{"formula": "F_O defect in a-In-Zn-O (In/Zn = 1/1)", "case": "averaged over sites", "xc": "DD-PBE0", "remark": "a learned potential made the glass; not checked against measurements; the sites that gave a value needn't be typical", "V_O filling energy per ½F2 (charge 0 vacant, +1 occupied, ε_F at the CBM, negative if energy is released) [eV]": -4.24}
{"formula": "cubic AlSb", "case": "iron interstitial (Fe_i), chemical potentials referenced to the elemental phases", "xc": "r2SCAN+rVV10 with HSE06 band edges", "remark": "a lower state may be missing; not checked against measurements", "formation energy with the Fermi level at midgap [eV]": 2.13, "ground-state defect charge for E_F − E_V = E_g/2 [e]": 1}
{"formula": "the gas-phase dissociative electron attachment e⁻ + WO2(NH2)2 → WO(NH2)2⁻ + O", "xc": "B2GP-PLYP-D3(BJ)//ωB97X-D3(BJ)", "remark": "not checked against measurements", "0 K thermochemical threshold energy [eV]": 6.82}
{"formula": "amorphous In-Ga-Zn oxide (In:Ga:Zn = 4:2:3)", "case": "O atom (neighbours In at 2.05 Å (which has 5 O), In at 2.06 Å (5 O), In at 2.14 Å (5 O); 2.54 Å from the defect) at an O vacancy holding one H (charge -1; as H on metal; the missing O was bonded to 3 In and 1 Zn; nearest metals In at 1.9 Å, In at 2.2 Å, In at 2.2 Å, In at 2.4 Å and Zn at 2.9 Å)", "xc": "HSE06 ΔSCF on r2SCAN geometries", "remark": "not checked against measurements; a learned potential made the glass; it may ionize in a larger cell; metals trap two of the electrons, and in HSE06 such forms are almost never as stable as charge +1; without the cell's charged background, about 0.2 eV higher per unit of positive charge", "oxygen 1s core-level binding energy minus its mean value in the film without defects [eV]": -1.75}